First-principles data

Formula, Case, Theory, Remark, Bond-averaged Cl-Al ICOHP for added Cl atoms with Al coordination number 1 [eV], "Mean ICOBI per Cl–Al bond, added Cl with 1 Al neighbours"
amorphous Al2O3 with 7.2 HCl nm⁻² adsorbed on the clean surface, 1.11 nm² cell, r2SCAN+rVV10, "a rebuilt layer, which a real surface needn't reach; from a provisional projection; one patch of a glass that a learned potential made", -7.11, 0.84